DFT results

Crystal	Symmetry	System	Theory	Result
LiVPtZn	F-43m	-	TM	theoretical minimum direct energy gap 0.509 eV
MgGeS2	P4/mmm	-	PBEsol	enthalpy of formation -0.87 eV/atom
MgNi2Te3	P6322	-	r²SCAN	theoretical E_gap 0.00 eV
Si2CGe	Pmc21, orthorhombic	-	GFN1-xTB (tight binding)	mean atomic volume 16.2 A^3/atom
Ni2PtCo3Fe2	Pmm2, orthorhombic	-	MACE-MPA-0 (machine-learned potential)	enthalpy of formation -0.07 eV/atom
ordered Ba0.5Sr0.5NiZnGe2	C222, orthorhombic	at 8 GPa	LDA	electronic density of states near the Fermi level (within about 0.2 eV) 0.469 states/eV per atom
TaCs2Br6	Fm-3m, cubic	-	LDA	electronic density of states near the Fermi level (within about 0.2 eV) 0.867 states/eV per atom
Ta5CuAl4	P4/mmm	-	BEEF-vdW	theoretical E_gap 0.00 eV
Au6Sr2Ge	Fm-3m, cubic	-	r²SCAN	theoretical E_gap 0.00 eV
ordered Mg0.25Cd0.75Se	C2/m, monoclinic	+1% uniaxial strain along [100]	PBEsol	mean atomic volume 22.0 A^3/atom
AlVHf2	P4/mmm, tetragonal	on the lattice of Hf2VIn	r²SCAN	mean nearest-neighbour distance 2.922 Å; mean Al-site bond distance (CN = 14) 3.163 Å
Hg3Zn2S5	R3m	-	optPBE-vdW	mean atomic volume 24.5 A^3/atom